First-principles data

Q: What does r2SCAN+rVV10 give for monoclinic InNiBa (P2₁/m, #11)?
A: The plasma frequency is 2.88 eV, the rms Fermi velocity is 3.77 ×10⁵ m/s, the resistivity times mean free path is 24.0 ×10⁻¹⁶ Ω m², the lowest plasma frequency is 1.89 eV, the highest plasma frequency is 3.42 eV and the resistivity times mean free path along best axis is 15.8 ×10⁻¹⁶ Ω m².

Q: What does r2SCAN meta-GGA give for orthorhombic Cu₄YCa (Immm, #71)?
A: The elastic constant (C11) is 120 GPa, the elastic constant (C12) is 80.5 GPa, the elastic constant (C13) is 53.8 GPa, the elastic constant (C22) is 121 GPa, the elastic constant (C23) is 50.4 GPa and the elastic constant (C33) is 77.0 GPa.

Task: estimate the r2SCAN meta-GGA result for L10 AuCu.
Answer: permittivity at 633 nm (ε1) -9.8 and permittivity at 633 nm (ε2) 7.6

Task: estimate the r2SCAN meta-GGA result for rhombohedral NpLi₇O₆ (R3, #146).
Answer: sizes of spin moments (with spin-orbit coupling, Np) 1.60 μB and net spin moment (with spin-orbit coupling) 1.78 μB per formula unit